A Sn(V) center in CV₂ (space group #164) (1 of 18 replaced) was studied in rev-vdW-DF2 (remark: doubtful: it includes the strain energy of another functional's geometry), where its substitution energy E_sub equals 3.16 eV.

Within DFT-r2SCAN, Zr substituting for Ta in ScTaFe4 (space group F-43m) (1 in 4) is found to have a substitution energy E_sub of -0.50 eV.

Within r²SCAN+rVV10, V substituting for Cd in Ag2CdSiS4 (space group Pmn21) (1 in 4) (remark: doubtful: it includes the strain energy of another functional's geometry) is found to have a substitution energy E_sub of 0.15 eV.

Within PET-MAD-S 1.6 (machine-learned potential), a Sn(Zr) center in HfNScZr₂ (space group #10) (1 of 12 replaced) is found to have a substitution energy E_sub of 0.77 eV.

Nb substituting for V in V2WFe (space group Fm-3m) (1 in 16) was studied in DFT-HSE06, where its substitution energy E_sub equals 0.53 eV.

An As(Si) center in ordered Ge₀.₇₅Si₀.₂₅ (space group #148) (1 of 16 replaced) was studied in DFT-r2SCAN, where its substitution energy E_sub equals 0.05 eV.

Within OFR2, a Ta(Te) center in Fr₄O₅Te (space group #79) (1 of 4 replaced) (remark: doubtful: it includes the strain energy of another functional's geometry) is found to have a substitution energy E_sub of -5.14 eV.

Se substituting for Te in PdTe2O5 (space group C2/c) (1 in 8) was studied in vdW-DF3-opt1 (remark: doubtful: it includes the strain energy of another functional's geometry), where its substitution energy E_sub equals 0.53 eV.

Within r²SCAN+SOC, a Ti(Y) center in LaRu₂YZn (space group #8) (1 of 6 replaced) (remark: doubtful: it includes the strain energy of another functional's geometry) is found to have a substitution energy E_sub of 0.82 eV.

Within DFT-PBEsol, a Nb(Zr) center in Ga₂PtZr₂ (space group #127) (1 of 12 replaced) is found to have a substitution energy E_sub of 1.02 eV.

An Al(Fe) center in B₂Fe₂Ni (space group #127) (1 of 16 replaced) was studied in DFT-r2SCAN (remark: doubtful: it includes the strain energy of another functional's geometry), where its substitution energy E_sub equals 0.04 eV.

Within DFT-r2SCAN, a Zn(Pt) center in Al₃NiPtRu (space group #99) (1 of 4 replaced) is found to have a substitution energy E_sub of 2.03 eV.

An As(Ge) center (site 1 of 3) in Ge₇Rh₅ (space group #107) (1 of 21 replaced) was studied in DFT-PBEsol, where its substitution energy E_sub equals -0.14 eV.

Within DFT-HSE06, a Bi(Sn) center in ordered Mg₂Si₀.₂₅Sn₀.₇₅ (space group #221) (1 of 6 replaced) (remark: doubtful: it includes the strain energy of another functional's geometry) is found to have a substitution energy E_sub of 0.12 eV.

A Cd(Au) center in AuBa₂La (space group #99) (1 of 8 replaced) was studied in MACE-MPA-0 (machine-learned potential), where its substitution energy E_sub equals 0.96 eV.

An Al(Ni) center in nickel monosilicide (space group #59) (1 of 16 replaced) was studied in PET-OMat-S (machine-learned potential), where its substitution energy E_sub equals 1.93 eV.

Within mBEEF, a Ta(W) center in ordered W₀.₅Mo₀.₅SSe (space group #31) (1 of 4 replaced) (remark: doubtful: it includes the strain energy of another functional's geometry) is found to have a substitution energy E_sub of -0.66 eV.

A Cu(Ag) center in Ag₂Au (space group #139) (1 of 18 replaced) was studied in DFT-r2SCAN, where its substitution energy E_sub equals 0.35 eV.

Within DFT-HSE06, B substituting for C (site 1 of 3) in Si4C3Ge (space group Pmn21) (1 in 12) (remark: doubtful: it includes the strain energy of another functional's geometry) is found to have a substitution energy E_sub of -0.09 eV.

A Sb(W) center in N₃Ta₂W (space group #143) (1 of 6 replaced) was studied in r²SCAN-L (remark: doubtful: it includes the strain energy of another functional's geometry), where its substitution energy E_sub equals 2.99 eV.

Within r²SCAN+rVV10, a S(As) center (site 2 of 3) in As₃Ga₇P₄ (space group #8) (1 of 9 replaced) (remark: doubtful) is found to have a substitution energy E_sub of 0.45 eV.

A Bi(Sb) center (site 2 of 4) in ordered AlAs₀.₃₇₅Sb₀.₆₂₅ (space group #6) (1 of 20 replaced) was studied in DFT-r2SCAN, where its substitution energy E_sub equals 0.60 eV.

Within MS1, a P(N) center (next to 1 Nb, 3 Ta and 2 V) in N₄NbTa₂V (space group #25) (1 of 16 replaced) (remark: doubtful: it includes the strain energy of another functional's geometry) is found to have a substitution energy E_sub of 2.64 eV.

Within MS-PBEl, F substituting for N in Ti2ZnN (space group P63/mmc) (1 in 8) (remark: doubtful: it includes the strain energy of another functional's geometry) is found to have a substitution energy E_sub of 1.34 eV.

Within r²SCAN+D3(BJ), a P(N) center in As₄Ga₇N₃ (space group #146) (1 of 6 replaced) is found to have a substitution energy E_sub of -0.28 eV.

An Au(Pt) center in MoNi₂Pt (space group #62) (1 of 8 replaced) was studied in DFT-r2SCAN, where its substitution energy E_sub equals 1.19 eV.

A P(N) center in CCrNNb (space group #123) (1 of 8 replaced) was studied in BEEF-vdW (remark: doubtful: it includes the strain energy of another functional's geometry), where its substitution energy E_sub equals 2.15 eV.

A Hf(Ta) center in strontium metatantalate (space group #123) (1 of 8 replaced) was studied in DFT (LDA) (remark: doubtful: it includes the strain energy of another functional's geometry), where its substitution energy E_sub equals 0.77 eV.

Co substituting for Ni in Ru2NiCuAl4 (space group Cm) (1 in 4) was studied in DFT-PBEsol, where its substitution energy E_sub equals 0.19 eV.

Within DFT-PBEsol, Si substituting for Al (next to 6 Al, 2 Cu, 2 Ti and 2 W) in Ti2WCuAl8 (space group Amm2) (1 in 24) is found to have a substitution energy E_sub of 0.07 eV.

Within DFT-r2SCAN, an Al(Sn) center in Pb₃SnZr₅ (space group #193) (1 of 4 replaced) is found to have a substitution energy E_sub of -0.01 eV.

A La(Y) center in ordered YSc₀.₅Al₀.₅N₂ (space group #12) (1 of 8 replaced) was studied in DFT-PBEsol (remark: doubtful: the cells may differ in a second way, such as a distortion that only some of them made, so their differences needn't come from the stated change), where its substitution energy E_sub equals 1.70 eV.